First-principles data

## cubic Mn2RuSn [F-43m, No. 216], -1.5% biaxial strain in the (111) plane, other dimensions held
BEEF-vdW results
magnetic moment per atom: 1.8 μB per atom

## tetragonal AgEuFSe [P4/nmm, No. 129], +3% uniaxial strain along [110], other dimensions held
DFT-HSE06 results
magnetic moment per atom: 1.8 μB per atom

## orthorhombic Al2EuNiZn [Fmm2, No. 42]
PBEsol+U results
magnetic moment per atom: 1.4 μB per atom

## orthorhombic CoO (cobaltous oxide) [Cmc21, No. 36]
SCAN+rVV10 results
magnetic moment per atom: 0.0 μB per atom

## AlB2-type manganese diboride, -0.75% uniaxial strain along [1-100]
EV93 results
magnetic moment per atom: 0.0 μB per atom
measured: unstrained MnB2 (AlB2 type, P6/mmm): saturation moment per atom = 0.0833 μB (bulk magnetic measurements)

## cubic Mn3Pb [Pm-3m, No. 221]
DFT-r2SCAN results
remark: not the ground state
magnetic moment per atom: 3.0 μB per atom

## trigonal NbO9TiW [P3m1, No. 156]
optB86b-vdW results
magnetic moment per atom: 0.0 μB per atom

## MnRh [Pm-3m], +0.8% biaxial strain in the (110) plane
PBEsol+SOC results
magnetic moment per atom: 2.0 μB per atom

## triclinic LaNiO4 [P-1, No. 2], +2% uniaxial strain along [001], other dimensions held
PBEsol+SOC results
magnetic moment per atom: 0.2 μB per atom

## rhombohedral Cd2Fe3Si [R-3m, No. 166]
DFT-HSE06 results
magnetic moment per atom: 1.4 μB per atom

## triclinic AgInMnS3 [P1, No. 1]
DFT-r2SCAN results
magnetic moment per atom: 0.0 μB per atom

## tetragonal FeNiY2 [P4/mmm, No. 123]
DFT-r2SCAN results
magnetic moment per atom: 0.5 μB per atom